First-principles data

We ran r2SCAN+rVV10 on UBi2Na3Te6 [C2/m] and found that its atomic volume is 32.6 Å³ per atom.
We ran r2SCAN+rVV10 shifted to the HSE06 gap on C4H16In2N2Sb2Se7 [C2/c] and found that its refractive index for 589 nm light polarised at an angle of 58° to the a-axis is 2.30, its refractive index at 589 nm at 25° to the c axis is 2.46 and its n (E ∥ b, λ = 589 nm) is 2.57.
When CsCl-type RbCl is calculated with r2SCAN+rVV10, the conduction-band density-of-states effective mass is 0.37 m0, the effective density of states in the conduction band at 300 K is 5.7e+18 cm⁻³, the CB1–CB2 separation is 0.77 eV, the effective hole mass is 1.8 m0, the valence-band density-of-states effective mass is 5.8 m0 and the N_v at 300 K is 3.5e+20 cm⁻³.
We ran r2SCAN+U on SrCeVO4 [I4mm] and found that its E_hull is 7 meV per atom and its ρ is 6.07 g cm⁻³.
When Ir3Cr2V [Cmmm] is calculated with DFT-r2SCAN, the avg. spin mag. moment per Cr (own + induced) is 2.32 μB.
When CrTi2 [I4/mmm] is calculated with DFT-r2SCAN, the ε_1 at 633 nm is 3.9 and the imaginary part of the relative permittivity at 633 nm is 24.
When the 99Ru Mössbauer spectrum of Zr3Ru2RhGa3 [P-62m] is calculated with DFT-r2SCAN, the Ru Mössbauer shift δ (w.r.t. Ru metal) is 0.01 mm/s, the Ru quadrupole coupling constant is 0.75 mm/s, the main component V_zz of the EFG tensor at Ru is 9.69 ×10²¹ V/m² and the quadrupole asymmetry parameter for ruthenium is 0.00.
We ran DFT-r2SCAN on Mg2NiIn2 [I41/amd] and found that its Drude plasma frequency is 6.71 eV, its root-mean-square Fermi velocity is 8.91 ×10⁵ m/s, its product of resistivity and mean free path is 10.1 ×10⁻¹⁶ Ω m², its lowest free-carrier plasma energy is 6.69 eV, its largest principal plasma frequency is 6.74 eV and its ρλ product along the best axis is 9.95 ×10⁻¹⁶ Ω m².
We ran DFT-r2SCAN on RuVTi [P3m1] and found that its net magnetic moment μ is 0.00 μB/atom.
We ran r2SCAN+U shifted to the HSE06 gap on MnGeTeO6 [P312] and found that its long-wavelength index of refraction is 1.91, its ε_∞ is 3.64, its n at 589 nm is 1.94, its Δn (long-wavelength limit) is 0.067, its birefringence Δn at 589 nm is 0.069 and its Abbe's number is 36.
We ran DFT-r2SCAN on NpY5N6 [C2/m] and found that its magnitude of the Np spin magnetic moment with spin-orbit coupling is 2.47 μB.
When Sn3RhRu2Sc3 [P-62m] is calculated with DFT-r2SCAN, the shortest Rh–Sn bond length is 2.70 angstrom, the shortest Ru–Sn bond length is 2.75 angstrom and the shortest Sc–Ru bond length is 2.88 angstrom.